| Compound | Space group | System | Method | Remark | Result |
|---|---|---|---|---|---|
| TaFeTe2 | P3m1, no. 156 | sheet, 2L | rVV10 | - | cleavage energy Ecl 0.48 J m⁻² |
| Ca4AlSn3 | I4/mcm, no. 140 | - | DFT-r2SCAN | - | length of lattice vector a 12.17 Å; lattice parameter c 5.980 Å; crystal density 4.075 g/cc; average nearest-neighbor distance 3.070 Å; smallest interatomic separation 2.930 Å |
| Ti4C3As | C2/m | - | SCAN+rVV10 | - | DOS within ~0.4 eV of EF 0.339 states/eV per atom |
| MnP-type PdGe | Pnma | (110) surface, 6.1 Å film | DFT-HSE06 | - | WF 4.59 eV |
| Zr5Sb3S | P-31m, no. 162 | neutral antimony-site vacancy (V_Sb), 54-atom host supercell | DFT-PBEsol | - | DOS within ~0.4 eV of EF 0.584 states/eV per atom |
| MgY2Te4 | I41/amd, no. 141 | substitutional copper impurity at the magnesium site (Cu_Mg), 1-in-4 replacement | rMS-RPBEl | doubtful: it includes the strain energy of another functional's geometry | substitution energy E_sub 2.52 eV |
| Lu4Zr3O12 | P-1 | neutral O vacancy (site 6 of 6), 38-atom cell | DFT-HSE06 | - | calculated largest energy gap near the Fermi level 3.661 eV; calculated energy gap between occupied and unoccupied states 2.007 eV |
| Pb3SnO6 | R-3, no. 148 | substitutional indium impurity at the lead site (In_Pb) (site 1 of 2), 8.33% In doping | DFT (LDA) | doubtful: the moment doesn't fit the electron count, so bands are partly filled on this k-mesh | net spin magnetic moment per cell 0.589 μ_B; highest spin magnetic moment among all atomic sites 0.021 μ_B |
| AgInSe2 | R-3m | Mn substituting for Ag, 25% Mn | PBEsol+SOC | doubtful: the moment doesn't fit the electron count, so bands are partly filled on this k-mesh | net spin magnetic moment per cell 4.96 μ_B; highest spin magnetic moment among all atomic sites 4.262 μ_B; maximum on-site orbital magnetic moment (absolute value) 0.015 μ_B |
| Al2GeTe | I-42d, no. 122 | (110) surface plane, 19.0 Å thick | DFT-r2SCAN | - | surface formation energy 0.69 J m⁻² |
| Na2SiTeO6 | R3 | Cl substituting for O (4-fold site), 1 in 24 | r²SCAN0 | - | calculated largest energy gap near the Fermi level 2.587 eV; calculated energy gap between occupied and unoccupied states 2.283 eV; net spin magnetic moment per cell 1 μ_B; highest spin magnetic moment among all atomic sites 0.161 μ_B |
| Ta2W | I4/mmm, no. 139 | (001) surface plane, 4.9 Å thick | mBEEF | doubtful | WF 3.63 eV |
| Mg3Ag2Ga9 | C2/m, no. 12 | substitutional lead impurity at the silver site (Pb_Ag), 1-in-4 replacement | DFT-r2SCAN | - | length of lattice vector a 13.22 Å; lattice constant b 9.896 Å; lattice parameter c 4.229 Å; average bond length at the dopant site (11 nearest neighbors) 3.160 Å; per-atom volume change ΔV/V0 6.233 % |
| Mg4Rh5Zn | P4/mmm, no. 123 | (110) surface plane, 4.3 Å thick | r²SCAN+SOC | - | DOS within ~0.2 eV of EF 1.371 states/eV per atom |
| NbWCrN3 | Cm, no. 8 | neutral tungsten-site vacancy (V_W), 24-atom host supercell | PBEsol+DMFT | - | maximum long-time d-shell magnetic moment in the paramagnetic phase 2.208 μ_B; maximum short-time (τ = 0) d-shell moment 2.728 μ_B |
| Ti2PtCuAl2 | P-6m2, no. 187 | - | DFT-r2SCAN | - | length of lattice vector a 4.347 Å; lattice parameter c 5.476 Å |